Computed values

Compound; Symmetry; System; Method; Remark; ΔEf [eV per atom]; observed
Au2AgPd; P-6m2; -; SevenNet-l3i5 (machine-learned potential); -; -0.06; -
alpha-Si3N4; P31c; -; rSCAN; doubtful: it includes the strain energy of another functional's geometry; -1.34; formation enthalpy = -828.9 kJ/mol (α)
h-BN; -; -; optB88-vdW; -; -1.61; formation enthalpy = -254.4 kJ/mol (hexagonal, 298 K)
WSe3; P4/nmm; -; revPBE; doubtful: it includes the strain energy of another functional's geometry; 0.13; -
TaNb2MoCo8; P-4m2; -; TPSS; doubtful: it includes the strain energy of another functional's geometry; -0.13; -
Ba8EuB6N12; Pm-3m; -; PBE+U; -; -1.22; -
RuCuAl2; P4mm; -; MACE-MPA-0 (machine-learned potential); -; -0.50; -
TiTaCo2Si2; P2_1/m; -; DFT-r2SCAN; doubtful: it includes the strain energy of another functional's geometry; -0.72; -
Y2ScGaN4; R-3m; -; PET-OMAD-S (machine-learned potential); -; -1.44; -
Ba2HfZrSe6; P-3m1; -; RPBE; doubtful: it includes the strain energy of another functional's geometry; -1.54; -
ordered MoS0.75Se1.25; P3m1; P3m1 ordering, 30% unlike pairs; PBE+D3(BJ); -; -0.80; -
Sb2TiScO6; Pmm2; -; DFT-PBE; -; -2.15; -
MgZnSe2; P3m1; P3m1 order with 12% unlike pairs; MACE-MPA-0+D3(BJ) (machine-learned potential); -; -0.96; -
PtCoAl; P3m1; -; r2SCAN+rVV10; doubtful: it includes the strain energy of another functional's geometry; -0.29; -
In2B3As5; Imm2; -; DFT-r2SCAN; -; 0.05; -
Zr2N2O; I4/mmm; -; DFT (LDA); doubtful: it includes the strain energy of another functional's geometry; -2.42; -
FePd; Pm-3m; -; DFT-PBEsol; not the ground state; 0.11; -
Cs2AgSbCl6 double perovskite; -; -; PET-OMat-S (machine-learned potential); -; -1.47; -
ZnSnO2; Pm; -; MACE-MPA-0 (machine-learned potential); doubtful: it includes the strain energy of another functional's geometry; -1.32; -
ordered Ta0.5Nb0.5P; P-6; -; LAK; doubtful: it includes the strain energy of another functional's geometry; -0.42; -
TiWO5; Pmc2_1; -; DFT-PBEsol; -; -2.40; -
Mo4S3Se3Te2; P3m1; -; optB88-vdW; doubtful: it includes the strain energy of another functional's geometry; -0.60; -
Ga2Te3; R-3m; -; r2SCAN+rVV10; doubtful: it includes the strain energy of another functional's geometry; -0.21; Ga2Te3 (F-43m): formation enthalpy = -199 kJ/mol (298 K, calorimetry)
BaSb2; C2/m; -; DFT-PBE; -; -0.67; -